Simulation summary

1. Sr2Sb(100) in I4/mmm, 4.9-Å-thick slab: DFT-PBEsol ionization potential 2.31 eV